Simulation summary

Compound & Case & Theory & Remark & PAW-sphere p spin population of the atom [electrons] \\
\hline
m-hafnium dioxide & tungsten-on-hafnium substitution adjacent to a tin-on-hafnium substitution (W_Hf–Sn_Hf), charge -1, spin 1/2, about C1 symmetry, nucleus: O with 3 Hf at 2.12 to 2.19 Å and 1 Sn at 2.33 Å, 5.57 Å from the atom with the most spin & HSE06 & this charge is never the stable one; may be spin-contaminated & -0.054 \\